Simulation summary

GGA-PBEsol predicts that a neutral Ni vacancy in Fe2NiGa (space group F-43m) (32-atom cell) has a mean outward NN displacement Δr around the defect of -0.110 Å and a maximum atomic displacement in the host lattice of 0.124 Å.